[rVV10] Mo3CrS4Se4 [P3m1], -0.8% uniaxial strain along [11-20]: unit-cell edge length a = 3.257 Å, unit-cell edge length c = 25.44 Å, calculated density = 5.599 g/cm3, ⟨dNN⟩ = 2.461 Å, shortest Mo–X distance (X in the first shell) = 2.432 Å, longest Mo–X distance (X = first-shell neighbor) = 2.561 Å
[PBE] TaO2F [P42/mmc], +1.5% biaxial strain in the (001) plane: unit-cell edge length a = 4.037 Å, unit-cell edge length c = 7.754 Å, calculated density = 6.095 g/cm3, ⟨dNN⟩ = 1.979 Å, shortest O–X distance (X in the first shell) = 1.939 Å, longest O–X distance (X = first-shell neighbor) = 2.019 Å
[PBEsol] Fe3Ni2 [P4/mmm], +2% biaxial strain in the (001) plane: unit-cell edge length a = 2.491 Å, unit-cell edge length c = 17.76 Å, calculated density = 8.589 g/cm3, ⟨dNN⟩ = 2.481 Å, shortest Fe–X distance (X in the first shell) = 2.475 Å, longest Fe–X distance (X = first-shell neighbor) = 2.578 Å
[PBEsol] Lu2AgTl [Fm-3m], at 6 GPa: unit-cell edge length a = 7.018 Å, calculated density = 12.73 g/cm3, ⟨dNN⟩ = 3.039 Å, shortest Tl–X distance (X in the first shell) = 3.039 Å, longest Tl–X distance (X = first-shell neighbor) = 3.039 Å, relative volume change = -6.394 %
[r²SCAN+D3(BJ)] WMoP2I2 [Pmc21], -1.5% biaxial strain in the (010) plane: unit-cell edge length a = 3.382 Å, b lattice parameter = 12.78 Å, unit-cell edge length c = 6.089 Å, calculated density = 7.516 g/cm3, ⟨dNN⟩ = 2.519 Å, shortest P–X distance (X in the first shell) = 2.409 Å
[r2SCAN] MgTiO3 [Pm-3m], at 8 GPa: unit-cell edge length a = 3.763 Å, calculated density = 3.745 g/cm3, ⟨dNN⟩ = 2.037 Å, mean bond length between the Mg site and its 12 nearest neighbours = 2.661 Å [observed: MgTiO3 (R-3) at ambient pressure: density 3.91 g/cm³ (single crystal, synthetic crystals, specific gravity)]
[PBE] FeCuIr4Se8 [F-43m] (remark: not the ground state): unit-cell edge length a = 10.45 Å, calculated density = 8.838 g/cm3, ⟨dNN⟩ = 2.465 Å, shortest Se–X distance (X in the first shell) = 2.443 Å, longest Se–X distance (X = first-shell neighbor) = 2.522 Å
[PBEsol] MnS [P63/mmc], at 2.5 GPa: unit-cell edge length a = 3.262 Å, unit-cell edge length c = 5.623 Å, calculated density = 5.574 g/cm3, ⟨dNN⟩ = 2.350 Å, shortest S–X distance (X in the first shell) = 2.350 Å, longest S–X distance (X = first-shell neighbor) = 2.350 Å [observed: MnS (α, cubic, Fm-3m) at ambient pressure: density 4 g/cm³ (298 K)]
[PBE] SrPbSn2O6 [Amm2], +1.5% uniaxial strain along [010]: unit-cell edge length a = 4.173 Å, b lattice parameter = 8.335 Å, unit-cell edge length c = 8.115 Å, calculated density = 7.391 g/cm3, ⟨dNN⟩ = 2.181 Å, shortest Sn–X distance (X in the first shell) = 2.058 Å
[LDA] Fe2PtNi9 [P4/mmm]: unit-cell edge length a = 3.498 Å, unit-cell edge length c = 10.42 Å, calculated density = 10.87 g/cm3, ⟨dNN⟩ = 2.427 Å
[rev-vdW-DF2] WBiI [P-6m2]: unit-cell edge length a = 3.394 Å, unit-cell edge length c = 15.32 Å, calculated density = 11.29 g/cm3, ⟨dNN⟩ = 2.866 Å
[PBEsol] ordered ZnS0.5Se0.5 [R3m]: unit-cell edge length a = 3.887 Å, unit-cell edge length c = 19.06 Å, calculated density = 4.828 g/cm3, ⟨dNN⟩ = 2.350 Å